Compound, Space group, System, Method, Remark, Substitution energy [eV]
ordered In0.75Al0.25Sb, Cm, "P replacing Sb (site 6 of 8), 1/16 substitution", GGA-PBEsol, doubtful: it relaxed to a cell whose proportions differ from the given one's by over 8%, -0.09
PtIn5, Fmmm, "Sn replacing In (site 2 of 3), 1/20 substitution", SevenNet-l3i5 (machine-learned potential), -, 0.11